Simulation summary

According to ωB97M-V/SMD//B3LYP-D4 with no outer waters, the monoanion [MnO4]⁻ in water solution (tetrahedral, singlet) has a Mn–oxo Wiberg bond index of 1.39.